DFT results

Compound	Space group	Functional	Linear dichroism of the P K edge [Mb]	Depth of the P K edge's first peak under the conduction band by the Bethe-Salpeter equation [eV]
monoclinic K3Nd(PO4)2	P2_1/m, monoclinic	BSE on r2SCAN	0.61	0.1